First-principles data

LDA predicts that ClIK₂Na₂O (I4mm) (remark: doubtful: it includes the strain energy of another functional's geometry) has a K₂Na₂OI₂–K₂Na₂OCl₂ mixing energy (I4/mmm endmembers as reference) of 13.09 meV per atom.